Calculations on the reaction RhH(PF3)4* → RhH(PF3)3* + PF3* on Si-terminated MnP-type RhSi(011) (axes b < a < c) with harmonic transition-state theory on optB88-vdW//rev-vdW-DF2 (remark: the same calculation in rev-vdW-DF2 missed its lab check on barriers) yield a log10 of the rate constant of the forward reaction in s⁻¹ at 200 °C of 6.9, a log10 of the rate constant of the forward reaction in s⁻¹ at 300 °C of 7.9, a log10 of the rate constant of the forward reaction in s⁻¹ at 400 °C of 8.5, a log₁₀(k_−1/s⁻¹), reverse step, per site with θ = 1 for each reacting adsorbate, T = 300 °C of -10.5 and a common logarithm of the reaction probability per molecule striking the surface from the gas at 300 °C of -2.4.

Calculations on the reaction 5 Nb(CH3O)5(g) + 3 SiHCl3(g) → Nb5Si3(s) + 25 CO(g) + 69/2 H2(g) + 9 HCl(g) with ωB97M-V with measured sublimation enthalpies and rev-vdW-DF2's formation energy of the solid (remark: this method missed its lab check) yield a change in enthalpy on reaction, ΔH, at 298 K of 39.71 eV.

With r2SCAN+rVV10, we obtain for a free-standing (100) film of 6 cation layers cut from polar orthorhombic (Pca21) Hf0.5Zr0.5O2 (polar axis c, Hf and Zr in alternate planes, 1×2 cell, bare, doped with 1 Ti for Hf per 51 Å² cell, dopants in the second cation layer at the face with the lower vacuum level before doping) (remark: not checked against measurements) a mean effective coordination number (ECoN) of Ti of 5.2, an average bond length d_avg at the Ti site of 1.948 Å, an average net Bader charge per Ti atom of 2.33 e and an avg. bond-vector change (far from dopants) of 0.01 Å.

With DFT (LDA), we obtain for wurtzite GaN with Gd on 33.3% of the cation sites ((0001) film at +1% biaxial strain, one quasi-random Ga32Gd16N48 cell, single domain) (remark: not checked against measurements) an e33 of 1.91 C/m2, an e31 of -0.65 C/m2, an e15 of -0.31 C/m2 and an effective piezoelectric stress coefficient e31,f of a clamped film of -1.67 C/m2.

Calculations on the ligand transfer F* + Al(CH3)3 → CH3* + AlF(CH3)2, which hands CH3 to a top Si atom (originally bonded to 3 O and 1 F) on F-covered amorphous SiO2 (4.1 F atoms/nm²) (surface unit cell of 1.45 nm²) with transition-state theory on rev-vdW-DF2//r2SCAN+rVV10 (remark: r2SCAN+rVV10 missed its lab check on barriers; one patch of a glass that a learned potential made) yield a log10 of the pseudo-first-order rate constant in s⁻¹ per free site, from the gas at 1 Torr and 150 °C of -6.1, a log10 of the pseudo-first-order rate constant in s⁻¹ per free site, from the gas at 1 Torr and 250 °C of -5.1, a log10 of the pseudo-first-order rate constant in s⁻¹ per free site, from the gas at 1 Torr and 350 °C of -4.4, a log10 of the rate constant (s⁻¹) from the adsorbed state at 150 °C of 0.0, a log10 of the rate constant (s⁻¹) from the adsorbed state at 250 °C of 2.0 and a log10 of the rate constant (s⁻¹) from the adsorbed state at 350 °C of 3.4.

Calculations on an isolated system of one neutral calcium atom and one neutral lutetium atom (lowest-energy state found, zero impact parameter, as a function of c.m. collision energy) with scalar-relativistic MP2 (remark: not checked against measurements) yield a distance of closest approach r0 at E = 1 eV of 2.704 Å, a distance of closest approach r0 at E = 10 eV of 1.706 Å, a distance of closest approach r0 at E = 30 eV of 1.382 Å, a distance of closest approach r0 at E = 100 eV of 1.070 Å, a distance of closest approach r0 at E = 300 eV of 0.832 Å and a distance of closest approach r0 at E = 1000 eV of 0.601 Å.

Calculations on the elementary step CC(O)CC(C)O* + * → CC(C)O* + CCO* on Mo(321) with harmonic transition-state theory on rev-vdW-DF2 (remark: this method missed its lab check on barriers) yield a log10 of the rate constant of the forward reaction in s⁻¹ at 200 °C of 1.5, a log10 of the rate constant of the forward reaction in s⁻¹ at 300 °C of 3.7, a log10 of the rate constant of the forward reaction in s⁻¹ at 400 °C of 5.2 and a log₁₀(k_−1/s⁻¹), reverse step, per site with θ = 1 for each reacting adsorbate, T = 300 °C of 1.0.

With ωB97X-D3(BJ), we obtain for gaseous IrH(CO)⁻ (doublet, anion of: carbonylhydridoiridium) an Ir-H internuclear distance of 1.733 Å, an Ir-C internuclear distance of 1.824 Å and a C–Ir–H angle of 180 °.